Computed values

Q: What does HSE06 on r2SCAN geometries give for a Ga atom (neighbours O at 1.81, 1.85 and 1.87 Å; nearest metal Ga at 3.10 Å; 1.8 Å from the defect) with the most spin in its sphere at an O vacancy (charge +1; the missing O was bonded to 1 In, 1 Ga and 2 Zn; nearest metals Ga at 1.8 Å, Zn at 2.1 Å, Zn at 2.1 Å, In at 2.7 Å and In at 3.2 Å) in amorphous InGaZnO4 (remark: a learned potential made the glass; this form is never the stable one in HSE06)?
A: The net s spin on the atom (in its PAW sphere) is 0.065 electrons, the net p spin on the atom (in its PAW sphere) is 0.080 electrons and the net d spin on the atom (in its PAW sphere) is 0.014 electrons.